Within HSE06 with spin–orbit coupling, sample 7 of silicon contacted by amorphous Ti0.50Si0.50 with the Si atom at site 1 of plane 2 (adjacent to 1 Ti and 4 Si) replaced by As is found to have a segregation energy from the bulk of -0.35 eV and a shift of the electron barrier of -0.230 eV.